DFT results

crystal, space group, system, method, calculated band gap [eV]
MoRhCo2, P3m1, -, r2SCAN, 0.00
(010) AgInTiS3 surface, Cmcm, thickness t = 22.7 Å, PBEsol, 0.00
Sr2Sc2CuAgTe6, Amm2, -, PBE0, 1.66
(110) Pb2CdSeTe2 surface, C2/m, thickness t = 8.3 Å, TPSS, 1.34